Calculated properties

With HSE06, we obtain for 4H-germanium carbide [No. 186] a volume of 11.9 Å³/atom.
Calculations on Hf$_2$Ti$_3$Ge$_4$ [No. 14] with PET-OMAD-S (machine-learned potential) yield a volume of 16.4 Å³/atom.
With PET-OMat-S (machine-learned potential), we obtain for Ge$_2$Sn$_2$STe$_3$ [No. 99] a volume of 28.7 Å³/atom.
Calculations on CoNiCu$_3$ [No. 8] with N12 yield a volume of 11.0 Å³/atom.